DFT results

When V₃KO₈ (space group P2₁/m) is calculated with r²SCAN, the isochoric specific heat at 298 K is 0.681 J/(g K).
When PdAg₃F₇ (space group Cm) is calculated with r²SCAN (remark: signs depend on the cell's orientation), the piezoelectric stress coefficient (e11) is 0.08 C/m², the piezoelectric stress coefficient (e12) is 0.16 C/m², the piezoelectric stress coefficient (e13) is 0.30 C/m², the piezoelectric stress coefficient (e15) is 0.04 C/m², the piezoelectric stress coefficient (e24) is 0.65 C/m² and the piezoelectric stress coefficient (e26) is -0.18 C/m².